DFT results

Q: What does rev-vdW-DF2 give for the transition state for diffusion of C into the Si-terminated ZrSi2(021) surface (axes c < a < b, 1.6 C atoms/nm², between its most stable site on the surface and that up to 2.58 Å deep)?
A: The max. host atom displacement is 0.75 angstrom and the host-lattice distortion energy E_dist is 0.91 eV.

Task: estimate the rev-vdW-DF2 result for an interstitial B atom beneath the Rh(110) surface (1.6 B atoms/nm², most stable site 2.15 to 4.3 Å deep).
Answer: max. host atom displacement 0.18 angstrom and host-lattice distortion energy E_dist 0.87 eV

Task: estimate the rev-vdW-DF2 result for O absorbed interstitially beneath the Si-terminated (10-11) surface of hexagonal MoSi2 (1.4 O atoms/nm², most stable site up to 2.15 Å deep) (remark: a host atom moved far off its site).
Answer: max. host atom displacement 1.34 angstrom and host-lattice distortion energy E_dist 1.83 eV

Task: estimate the rev-vdW-DF2 result for O adsorbed on Al-terminated NiAl(100) (the most weakly bound atom of an adsorbed layer of 10.6 O atoms/nm² (7 per cell), with the others left on the surface, most stable site) (remark: the layer reconstructs the surface, and other reconstructions may be lower; metastable, as a structure with a displaced host atom lies lower).
Answer: largest O-induced displacement of a host atom (all O atoms in the cell combined) 1.72 angstrom and total host strain energy E_strain from all O atoms in the cell 3.24 eV

Q: What does rev-vdW-DF2 give for the transition state for diffusion of H into the Mo(111) surface (the most weakly bound atom of an adsorbed layer of 9.7 H atoms/nm² (5 per cell), with the others left on the surface, between its most stable site up to 2.15 Å deep and that 2.15 to 4.3 Å deep)?
A: The largest H-induced displacement of a host atom (all H atoms in the cell combined) is 0.21 angstrom and the total host strain energy E_strain from all H atoms in the cell is 0.53 eV.

Task: estimate the rev-vdW-DF2 result for subsurface interstitial F under the Co/Si-terminated CoSi2(110) surface (the most weakly bound atom of an adsorbed layer of 4.9 F atoms/nm² (4 per cell), with the others left on the surface, most stable site up to 2.15 Å deep) (remark: metastable, as a structure with a displaced host atom lies over 1 eV lower).
Answer: largest F-induced displacement of a host atom (all F atoms in the cell combined) 0.81 angstrom and total host strain energy E_strain from all F atoms in the cell 3.73 eV

Q: What does rev-vdW-DF2 give for the transition state for diffusion of B into the Si/Ti-terminated C54-TiSi2(131) surface (axes a < b < c, 1.4 B atoms/nm², between its most stable site up to 2.15 Å deep and that 2.15 to 4.3 Å deep) (remark: the saddle leads to a state with a displaced host atom)?
A: The max. host atom displacement is 1.27 angstrom and the host-lattice distortion energy E_dist is 1.48 eV.

Task: estimate the rev-vdW-DF2 result for an interstitial Si atom beneath the Cu(100) surface (1.7 Si atoms/nm², most stable site 2.15 to 4.3 Å deep) (remark: metastable, as a structure with a displaced host atom lies over 1 eV lower).
Answer: max. host atom displacement 0.79 angstrom and host-lattice distortion energy E_dist 2.79 eV